DFT results

Q: What does HISS give for the indium-hydrogen pair (In_{Hf}–H_{i}) in baddeleyite-type hafnia (net spin 1 μB at charge -1 and 0 μB at charge -2, in a metastable form at charge -2) (remark: one charge is never the lowest (negative U); the pair isn't bound at some charges; this method missed its lab check)?
A: The (-2/-1) CTL above the VBM is 6.55 eV and the (-2/-1) CTL below the CBM is 0.02 eV.

Q: What does rev-vdW-DF2//r2SCAN+rVV10 give for the etch step *RuO3 + *Cl → RuO3Cl(g) (the Ru is an adatom, and takes Cl from the terrace) on Ru(10-10) with its terrace covered by 1.1 Cl per nm² (0.92 nm² cell) (remark: not checked against measurements; its electronic state is in doubt; r2SCAN+rVV10's magnetism here may be an artefact; the open-shell product is less sure)?
A: The ΔE_rxn (to separated products) is 7.82 eV and the ΔE_des of the gaseous product is 7.67 eV.